Within PBEsol+D3(BJ), AuBiTe2 in P3m1 (remark: doubtful: it includes the strain energy of another functional's geometry) is found to have a ΔH_f of 0.18 eV per atom.